{"formula": "Li3LaCSe", "sg": "Cm, monoclinic", "case": "As on the Se site, 1 in 4", "xc": "PBE+D3(BJ)", "ΔE_sub [eV]": 1.9}
{"formula": "HfZr3C4", "sg": "Cmmm, orthorhombic", "case": "Mo on the Hf site, under -2.4% of biaxial strain in the (110) plane, 1 in 4", "xc": "DFT-PBE", "remark": "doubtful: it includes the strain energy of another functional's geometry", "ΔE_sub [eV]": 1.8}
{"formula": "InGa3As4", "sg": "Amm2, orthorhombic", "case": "Hg on the In site, 1 in 4", "xc": "DFT-PBE", "ΔE_sub [eV]": 1.2}
{"formula": "rock salt KCl", "sg": "Fm-3m, cubic", "case": "S on the Cl site, 1 in 16", "xc": "DFT-PBEsol", "ΔE_sub [eV]": 3.6}
{"formula": "MgYAg", "sg": "P31m, trigonal", "case": "Ga on the Ag site (9-fold site), 1 in 9", "xc": "DFT (r2SCAN)", "ΔE_sub [eV]": -0.9}
{"formula": "CuAlSiSe4", "sg": "C2, monoclinic", "case": "Ag on the Cu site, 1 in 6", "xc": "MACE-MPA-0 (machine-learned potential)", "ΔE_sub [eV]": 0.5}
{"formula": "MgZn4SSe4", "sg": "R3m", "case": "Li substituting for Zn (site 2 of 4), 1 in 12", "xc": "DFT-PBE", "remark": "doubtful: it includes the strain energy of another functional's geometry", "ΔE_sub [eV]": 0.1}
{"formula": "InGaAsSb", "sg": "R3m, rhombohedral", "case": "Pb on the In site, 1 in 7", "xc": "optB88-vdW", "remark": "doubtful: it includes the strain energy of another functional's geometry", "ΔE_sub [eV]": 0.7}
{"formula": "LuSc2F9", "sg": "Cmmm, orthorhombic", "case": "Bi on the Sc site, 1 in 4", "xc": "PET-OMat-S (machine-learned potential)", "ΔE_sub [eV]": 6.5}
{"formula": "W3MoS4Se4", "sg": "P3m1, trigonal", "case": "Bi on the S site (site 3 of 4), 1 in 12", "xc": "PBE+D3(BJ)", "ΔE_sub [eV]": 2.9}
{"formula": "Zn6S2Se3Te", "sg": "Pm", "case": "Cl substituting for Se (site 3 of 3), 1 in 6", "xc": "DFT-PBEsol", "ΔE_sub [eV]": 1.1}
{"formula": "GaAlP2", "sg": "P3m1", "case": "Si substituting for P (next to 3 Al and 1 Ga), 1 in 18", "xc": "DFT (LDA)", "remark": "doubtful: it includes the strain energy of another functional's geometry", "ΔE_sub [eV]": 2.4}
{"formula": "W4Se5Te3", "sg": "P3m1", "case": "I substituting for Te (site 2 of 3), 1 in 9", "xc": "SevenNet-l3i5+D3(BJ) (machine-learned potential)", "ΔE_sub [eV]": 0.1}
{"formula": "Hf2TaWC3", "sg": "R3m, rhombohedral", "case": "Sc on the Ta site, 1 in 4", "xc": "PET-OMat-S (machine-learned potential)", "ΔE_sub [eV]": 0.2}
{"formula": "InAl3P2As2", "sg": "Pm, monoclinic", "case": "Si on the P site (next to 3 Al and 1 In), under +2.4% of biaxial strain in the (001) plane ({0001} on the underlying hexagonal axes), 1 in 8", "xc": "DFT-PBE", "ΔE_sub [eV]": 2.0}
{"formula": "3R-GaSe", "case": "S on the Se site (site 2 of 2), 1 in 14", "xc": "PBE+D3(BJ)", "ΔE_sub [eV]": -0.3}